Calculated properties

[transition-state theory on RPBE with r2SCAN+rVV10's prefactor] single Si adatom on the Zn(0001) surface (remark: the same calculation in r2SCAN+rVV10 missed its lab check on barriers): single-path hopping rate in the most favorable direction at 25 °C = 5e+10 s⁻¹, single-path hopping rate in the most favorable direction at 100 °C = 1.2e+11 s⁻¹